Calculated properties

formula  system  theory  remark  log10 of the uptake selectivity for Ru(0001) over SiOCH (ratio of rates) at 250 °C  log10 of the uptake selectivity for Ru(0001) over SiOCH (ratio of rates) at 350 °C
adsorbate-free Ru(0001) against model SiOCH (methylated a-SiO2, 2.8 Si-bound CH3 and 1.4 OH per square nanometre)  initial uptake of (2,4-dimethylpentadienyl)(ethylcyclopentadienyl)ruthenium after the inhibitor 3-hexyne (100 Pa; a full layer wherever it stays), precursor gas at 10 Pa  transition-state theory on rev-vdW-DF2//r2SCAN+rVV10 (no better than guessing on published processes)  this method missed its lab check on sticking probabilities; first steps on ideal surfaces, not a film's selectivity; one patch of a glass that a learned potential made; the slab may have a lower form; this approach missed its lab check on selectivity; uptake on Ru(0001) is rough; uptake on SiOCH may be too low  -10.1  -8.7